Computed values

Within WC, BaAuSi (P-6m2) is found to have an enthalpy of formation of -0.61 eV/atom. Ca2PdIrIn (Pmmm) (1/1 superlattice) was studied in r2SCAN meta-GGA, where its average DOS within approximately ±0.4 eV of the Fermi level equals 0.422 states/eV per atom. Within SCAN, Ti6HfAl (P-6m2) (1/1 superlattice) is found to have an average DOS within approximately ±0.4 eV of the Fermi level of 1.019 states/eV per atom. Within MACE-MPA-0 (machine-learned potential), Bi2TaNbO8 (P2) (1/1 superlattice) is found to have a volume per atom of 13.9 Å³ per atom. FrZnAs (P-6m2) was studied in r2SCAN meta-GGA, where its unit-cell edge length a equals 4.262 Å, its c-axis length equals 6.053 Å, its volumetric mass density equals 6.337 g/cm3, its mean NN distance equals 2.940 Å and its avg. distance from Zn to its 3 NNs equals 2.460 Å. Within r2SCAN+SOC, Ti2Si (I4/mcm) is found to have a volume per atom of 15.4 Å³ per atom. TiO (P-62m) was studied in DFT (PBEsol), where its enthalpy of formation equals -2.69 eV/atom. When TiO (phase not stated) is measured, the formation enthalpy is -2.81 eV/atom (298 K). Within PET-MAD-S 1.6 (machine-learned potential), BaSrMgZnN (Pmmm) (1/1 superlattice) is found to have a volume per atom of 25.9 Å³ per atom. Zr3AlC (Pm-3m) was studied in r2SCAN meta-GGA (remark: doubtful: the average over energy may be far from the value at the Fermi level itself, and can even change the other way), where its average DOS within approximately ±0.4 eV of the Fermi level equals 0.484 states/eV per atom. Within DFT-LDA, Pt4CoNi (P4/nmm) (2 + 2 superlattice) is found to have a net spin moment of 0.60 μB/atom. A sheet of NbS2H was studied in rev-vdW-DF2, where its enthalpy of formation equals -0.94 eV/atom. Within LAK, Zr4MnFeZn2 (P4/mmm) (1/1 superlattice) (remark: doubtful: it includes the strain energy of another functional's geometry) is found to have an enthalpy of formation of 0.00 eV/atom.